First-principles data

compound	space group	system	functional	result
Ag₃Cu₃In₂	Pmm2, orthorhombic	-	r2SCAN+rVV10	density of states within about 0.4 eV of the Fermi energy 0.286 states/eV per atom
WCrS2Se2	P3m1	Sb substituting for S (next to 3 Cr), under -2% of biaxial strain in the (0001) plane, 1 in 8	PET-OMat-S+D3(BJ) (machine-learned potential)	ΔE_sub 1.8 eV